DFT results

According to rVV10, trigonal Mo1 Re1 S3 Se1 (P3m1, No. 156) has a volume of 19 Å³/atom.